pristine ruthenium (0001) substrate, surface Ru atom (bonded to H and 9 Ru, and to Si of the adsorbate; 0.1 Å above the adsorbate-free surface's top heavy atom; one of 3 alike) beside reacted SiH3(NiPr2) (split into C6H14NSi (on Ru) and 3 × H (on Ru)), adsorption density 0.99 nm⁻² by r2SCAN on r2SCAN+rVV10 geometries (remark: other products may be lower) => Bader charge of Ru (ground state) -0.19 e, Bader charge of Ru (with the core hole, counting its charge) -0.47 e
bare RuAl(110), surface Ru atom (bonded to 6 Al and 4 Ru, and to Cl of the adsorbate; 0.1 Å above the adsorbate-free surface's top heavy atom; one of 2 alike) beside intact adsorbed BCl3, coverage 1.00 per nm² by r2SCAN on r2SCAN+rVV10 geometries (remark: at best metastable, as a reacted form is lower) => Bader charge of Ru (ground state) -1.65 e, Bader charge of Ru (with the core hole, counting its charge) -1.48 e